Calculated properties

Crystal & System & Theory & Bader charge of the reacting O atom in the activated complex [e] & Bader charge of the reacting Si atom in the activated complex [e] & Bader charge of the reacting Cl atom in the activated complex [e] & Bader charge of the reacting H atom in the activated complex [e] \\
\hline
SiO2(0001) (α-quartz) with a surface hydroxyl density of 9.7 nm⁻² in the form of geminal silanols & etch step (*O)SiF3 + HCl(g) → *OH + SiClF3(g) (HCl breaking the last Si-O back bond; once the site has reacted with 1 HF), cell area 1.44 nm² & r²SCAN+rVV10 & -1.55 & 3.34 & -0.71 & 0.63 \\